First-principles data

Formula & Functional & Energy change from the start [eV] \\
\hline
Si: silicon with 1 C, 1 F and 1 H added, and 2 Si removed, structure 46ac19 & PBEsol & -0.74 \\